Calculated properties

| compound | symmetry | case | method | remark | defect formation energy [eV] |
|---|---|---|---|---|---|
| Rb2OsF2Cl4 | C2/m, monoclinic | neutral V_Cl center, 36-atom cell, from the pure elements | r²SCAN | doubtful: the run may have ended in a false, metastable or unconverged electronic or spin state | 3.14 |
| InGa2N2As | Imm2 | neutral Ga vacancy (next to 2 N), 30-atom cell, from the pure elements | r2SCAN+SOC | doubtful: it includes the strain energy of another functional's geometry | 0.67 |
| MgHgSe2 | Pmn21, orthorhombic | neutral O_i center, 32-atom cell, from the pure elements | GGA-PBEsol | - | -0.93 |
| HfTiGe2O8 | Cm, monoclinic | neutral Ti_Ge center (site 2 of 2), 36-atom cell, from the pure elements | HSE | - | -4.81 |
| Mg6IrBi2 | P31m, trigonal | neutral V_Mg center (8-fold site), 27-atom cell, from the pure elements | MACE-MPA-0 (machine-learned potential) | doubtful: it relaxed to a cell whose proportions differ from the given one's by over 8% | 1.55 |
| Y10Sn3Te3 | P-62m, hexagonal | neutral V_Y center (next to 3 Sn, 3 Te and 2 Y), 32-atom cell, from the pure elements | GGA-PBEsol | - | 1.19 |
| Ge2SSe | - | neutral Ge_Se center in a sheet, 32-atom cell, from the pure elements | PET-OMAD-S (machine-learned potential) | - | 1.85 |
| MnCo3Ga2 | P-3m1, trigonal | neutral Ga_Mn center, 36-atom cell, from the pure elements | r²SCAN | doubtful | 0.14 |
| ScSb3Se4Te2 | P1 | neutral Sb vacancy (site 2 of 3), 30-atom cell, from the pure elements | r2SCAN+rVV10 | doubtful: it includes the strain energy of another functional's geometry | 2.24 |
| ZrPd2 | I4/mmm | neutral Zr vacancy, 27-atom cell, Pd-rich | GGA-PBEsol | - | 1.90 |
| BiSbSe3 | Pmn21, orthorhombic | neutral O_i center, 40-atom cell, from the pure elements | TPSS | doubtful: it includes the strain energy of another functional's geometry | -0.56 |
| Cs3Na3As2 | R-3m, rhombohedral | neutral V_Cs center (13-fold site), 32-atom cell, from the pure elements | PET-OMat-S (machine-learned potential) | - | 0.79 |
| α-CaB2H8 | Fddd | neutral H vacancy (site 1 of 2), 44-atom cell, from the pure elements | rSCAN | doubtful: it includes the strain energy of another functional's geometry | 1.82 |
| Al2TaNbO8 | Cm, monoclinic | neutral V_Al center (site 1 of 2), 36-atom cell, from the pure elements | HSE | - | 13.86 |
| Cd2HgTe3 | C2, monoclinic | neutral Hg_Te center (3-fold site), 24-atom cell, from the pure elements | r2SCAN+SOC | doubtful: it includes the strain energy of another functional's geometry | 1.56 |
| Sr3FeCu2O9 | P-3 | neutral Sr vacancy (site 1 of 2), 45-atom cell, from the pure elements | r²SCAN | - | 10.03 |